DFT results

ordered AlSe0.5S0.5 (space group P-6m2) by PBE+D3 => lowest optical phonon at the zone centre (negative if imaginary) 25.14 cm⁻¹
ordered Cd0.5Zn0.5Te (space group P-4m2) by PBE+D4+SOC => lowest optical phonon at the zone centre (negative if imaginary) 37.82 cm⁻¹
HfZr2N3 (space group Immm) by PET-OMat-S (machine-learned potential) => formation energy -1.82 eV per atom
LuYO3 (space group P3m1), -3% isotropic strain within the (0001) plane by PBEsol => electron effective mass 0.48 electron masses
MgCaNCl (space group I-4m2) by r²SCAN => density 2.759 g/cm³, mean distance to the nearest neighbour 2.268 Å, lattice constant a 5.112 Å, lattice constant c 10.49 Å, mean distance from the Cl site to its 4 nearest neighbours 2.600 Å
ordered Mg0.5Zn0.5Se (space group P6_3mc), +3.6% isotropic strain within the (0001) plane by HSE06@PBE => theoretical band gap 2.04 eV
Mo2NbV (space group P2/m) by PET-OMAD-S (machine-learned potential) => volume 15.2 Å³ per atom
Ni2AuPtSi4 (space group Pm) by SevenNet-0 (machine-learned potential) => shear modulus (Hill average) 23.13 GPa, Young's modulus (Hill average) 65.65 GPa
Ni3Sb (space group Pmmn) by SCAN => density of states within about 0.2 eV of the Fermi level 0.692 states/eV per atom
Cd4SSe2Te (space group Pm), -1% biaxial strain in the (001) plane by r²SCAN => electron effective mass 0.11 electron masses
ordered GaP0.5As0.5 (space group Pmn2_1), +1% isotropic strain within the (001) plane by r²SCAN => static dielectric constant 12.6
Cr4ZnCuO8 (space group I-4m2), +3.6% isotropic strain within the (100) plane by MACE-MPA-0 (machine-learned potential) => volume 11.2 Å³ per atom